First-principles data

At the PBEsol on HSE06 geometries level, a complex of a vacancy on the Ge sublattice and a Hf-for-Ge substitution (V_Ge–Hf_Ge) in alpha-quartz germania (charge state -1, total spin 1/2, approximate point group C1) shows a total spin population on the Ge atoms of 0.00 electrons, a total spin population on the Hf atoms of 0.00 electrons and a total spin population on the O atoms of 1.00 electrons.